crystal; space group; functional; formation energy per atom [eV atom⁻¹]
tetragonal HgTe₂; P4̄2₁m; r²SCAN+rVV10; -0.09